Simulation summary

Calculations on the CF3 adsorption complex on OH-covered amorphous HfO2, with 6.7 OH groups/nm² (not dissociated, surface concentration 0.84E14 cm-2) with r2SCAN+rVV10 (remark: one small patch, and a learned potential made the glass) yield a shortest bond from adsorbate C to surface O of 1.31 Å, a shortest hydrogen bond (O-H···F, from the surface's H to the acceptor) of 2.02 Å and a largest change in C-F bond length on adsorption of 0.045 Å. Calculations on the complex formed by an oxygen atom occupying a carbon lattice site and an oxygen atom occupying a carbon lattice site in 4H-SiC (4H polytype, charge +1, spin 1/2, on the hexagonal site of C and the hexagonal site of C, about C1 symmetry, nucleus: Si with 1 O at 1.68 Å, 2 C at 1.87 to 1.88 Å and 1 Si at 2.36 Å, 3.06 Å from the atom with the most spin) with PBEsol on HSE06 geometries (remark: this charge is never the stable one; the isotropic part lacks core polarization) yield an isotropic ²⁹Si hyperfine coupling a of -46.2 MHz and an axial ²⁹Si hyperfine coupling b (A∥ = a + 2b) of -8.84 MHz. Calculations on the tetragonal polymorph of Hf0.5Zr0.5O2 (P42/nmc) with germanium replacing 6.25% of the host cations (in-plane cell vectors of the polar phase's (001) plane scaled by +1% biaxial strain, own orientation of lowest energy, one special quasi-random Hf15Zr15Ge2O64 cell) with HSE06 on r2SCAN+rVV10 geometries (remark: not checked against measurements; the tetragonal cell is distorted, and is tetragonal only on average) yield a highest filled level relative to the polar Pca21 film's (aligned at the anions) of -0.11 eV and a lowest empty level relative to the polar Pca21 film's (aligned at the anions) of 0.26 eV. With CCSD(T)//PBE0-D3(BJ), we obtain for the gas-phase reaction SiCl3CH2CHCH2 → CH2CHCH2Cl + SiCl2 (remark: not checked against measurements) a reaction enthalpy at 298 K of 307.9 kJ/mol. With TASK, we obtain for the amorphous Al2O3/bixbyite In2O3(001) interface with one nearby In atom replaced by Zn (depth into In2O3 (bixbyite) from interface 1: 3.9 Å) (remark: one site in one model; one charge is only metastable; the same calculation in HSE06 missed its lab check) a transition level above valence band of bixbyite In2O3 (+1/0) of -0.04 eV. Calculations on the gas-phase ion-pair formation e⁻ + GaH3(thf) → GaH3⁻ + THF⁺ + e⁻ (thf: tetrahydrofuran) with ωB97M-V//ωB97X-D3(BJ) (remark: not checked against measurements) yield a thermochemical threshold energy at 0 K of 9.68 eV. With DFT-LDA, we obtain for wurtzite AlN containing 8.33 at.% boron relative to total cations ((0001) film, +1% biaxial strain, one Al44B4N48 SQS) (remark: not checked against measurements) a longitudinal sound speed along c at open circuit of 10.87 km/s. With r2SCAN+rVV10, we obtain for lone hafnium atom on a free-standing one-layer GaS membrane with one missing S atom in the top face (relaxed adsorption geometry, approach from above) (remark: this method missed its lab check) a height above the sheet's mid-plane of 2.88 Å. With rev-vdW-DF2, we obtain for the reaction SiH3F* → SiH3* + F* on Si-terminated TaSi2(10-12) a F-Si distance in the transition state (breaking bond) of 2.09 Å, a magnitude of the transition state's imaginary frequency (rigid slab) of 168 cm-1, a net Bader charge on the adsorbate in the transition state of -1.07 e and a zero-point correction to the forward barrier of -0.04 eV. With r²SCAN, we obtain for Cl substituting for Al at the metastable form of the coincidence interface of Al3Sc(111) with N-terminated wurtzite AlN(000-1) (one solute per 1.16 nm² of interface, lattice-matched at 4:13 surface cells with a 13.9° twist, mismatch strain of 3.2% and 3.2% taken up by AlN) (remark: this method missed its lab check; an idealized interface, with no sites tried inside the AlN; the clean interface may be only metastable; the fracture surfaces are metastable; the conductor would break within itself first) a Rice-Wang change in the work of separation per solute atom (negative if embrittling) (solute on the Al3Sc fracture surface) of -2.29 eV and a change in the work of separation per area (solute on the Al3Sc fracture surface) of -0.32 J/m². With r²SCAN, we obtain for the hexagonal stacking band of 4 layers on (111) in BN in F-43m (for the two interfaces together) an expansion normal to the fault of 0.075 Å and a step in an electron's potential energy across the fault (going towards the cation face) of 0.168 eV. Calculations on the gas-phase dissociative ionization e⁻ + W(NtBu) → W⁺ + NtBu + 2 e⁻ with PBE0-D3(BJ)//ωB97X-D3(BJ) (remark: not checked against measurements) yield a thermochemical threshold energy at 0 K of 12.78 eV.